DFT results

- TaSi2 (space group P6222, No. 180), one B atom captured by the Si monovacancy, B next to 7 Si and 5 Ta: RPBE on rescaled r2SCAN geometries (remark: not checked against measurements) E_b of interstitial B to the vacancy (no ZPE, E_b > 0 for attraction) 2.05 eV, B–vacancy binding energy (relative to interstitial B, positive for attraction, with r2SCAN ZPE correction) 2.10 eV
- Ni2Si (space group Pnma, No. 62), one B atom captured by the Ni monovacancy, the lowest of the inequivalent Ni sites, B next to 8 Ni, one Si atom moved from its own site to a site of Ni: r2SCAN (remark: not checked against measurements; includes the vacancy's move to another kind of site) E_b of interstitial B to the vacancy (no ZPE, E_b > 0 for attraction) 0.74 eV, interstitial B–vacancy binding energy including zero-point energy (positive = attractive) 0.78 eV
- Nb4N3 (space group I4/mmm, No. 139), one B atom captured by the N monovacancy, the lowest of the inequivalent N sites, B next to 6 Nb: PBEsol on rescaled r2SCAN geometries (remark: not checked against measurements; includes the vacancy's move to another kind of site; a site further from the vacancy may bind it more) E_b of interstitial B to the vacancy (no ZPE, E_b > 0 for attraction) -0.17 eV, B–vacancy binding energy (relative to interstitial B, positive for attraction, with r2SCAN ZPE correction) -0.17 eV
- Nb (space group Im-3m, No. 229), vacancy-trapped boron, B next to 11 Nb: PBEsol on rescaled r2SCAN geometries (remark: not checked against measurements) E_b of interstitial B to the vacancy (no ZPE, E_b > 0 for attraction) 1.66 eV, B–vacancy binding energy (relative to interstitial B, positive for attraction, with r2SCAN ZPE correction) 1.74 eV
- Ru2Al3 (space group I4/mmm, No. 139), one B atom captured by the Al monovacancy, the lowest of the inequivalent Al sites, B next to 4 Ru and 1 Al: PBEsol on rescaled r2SCAN geometries (remark: not checked against measurements) E_b of interstitial B to the vacancy (no ZPE, E_b > 0 for attraction) 2.92 eV, B–vacancy binding energy (relative to interstitial B, positive for attraction, with r2SCAN ZPE correction) 2.96 eV
- HfC (space group Fm-3m, No. 225), one B atom captured by the Hf monovacancy, B next to 4 C, host C displaced off the lattice sites: RPBE on rescaled r2SCAN geometries (remark: not checked against measurements; the lone vacancy reconstructs, with host C displaced off the lattice sites) E_b of interstitial B to the vacancy (no ZPE, E_b > 0 for attraction) 4.60 eV, B–vacancy binding energy (relative to interstitial B, positive for attraction, with r2SCAN ZPE correction) 4.63 eV
- ZrSi2 (space group Cmcm, No. 63), one B atom captured by the Zr monovacancy, B next to 3 Si and 1 Zr, host Si displaced off the lattice sites: r2SCAN+rVV10 on rescaled r2SCAN geometries (remark: not checked against measurements) E_b of interstitial B to the vacancy (no ZPE, E_b > 0 for attraction) 1.51 eV, B–vacancy binding energy (relative to interstitial B, positive for attraction, with r2SCAN ZPE correction) 1.50 eV